DFT results

According to hybrid DFT (HSE06), Na2AgAuF4 (Pm, monoclinic) (remark: doubtful: it includes the strain energy of another functional's geometry) has an energy of mixing from NaAgF2 and NaAuF2 in the P21/m structure of 20.71 meV/atom.